- tetragonal PbCaZrTiO6 [#82]: mBJ (remark: doubtful) electron effective mass m* 1.28 m_e
- trigonal Be3Zn3Se3Te2S [#157]: PBEsol hole eff. mass (directional harmonic avg.) 0.377 m_e, Voigt–Reuss–Hill shear modulus 34.36 GPa, Hill-averaged Young's modulus 87.70 GPa, largest normal-mode wavenumber at the simulation cell's Brillouin-zone center 500.0 cm^-1, Hill-averaged Poisson ratio 0.276, polycrystalline longitudinal sound velocity 4.729 km/s
- Si(110) surface, 11.5 Å slab, dangling bonds saturated with H: WC EA 3.80 eV
- tetragonal Ga5P2As2Sb [#119]: PBEsol formation energy from the elements -0.27 eV per atom